Simulation summary

crystal  space group  case  functional  remark  direct multiphonon-emission cross section for valence-band hole capture at 300 K, q = +1 [cm²]  direct multiphonon-emission cross section for valence-band hole capture at 150 K, q = +1 [cm²]  direct multiphonon-emission cross section for valence-band hole capture at 450 K, q = +1 [cm²]  direct multiphonon rate coefficient for hole capture at T = 300 K into the defect with initial charge q = +1 [cm³/s]  thermal activation energy of σp near 300 K, hole capture by the defect in charge state +1 [eV]
diamond cubic Si  Fd-3m  Bi on Si's site next to Te on Si's site, net spin 1 μB at charge +2 and 0 μB at charge +1  HSE06 + one-dimensional multiphonon theory  one charge is never the lowest (negative U); it has rearranged away from the named sites; the pair isn't bound at some charges; one vibration describes it poorly; such values missed their lab check badly, and real capture can be far faster  8.7e-18  8.7e-20  4e-17  1.4e-10  0.12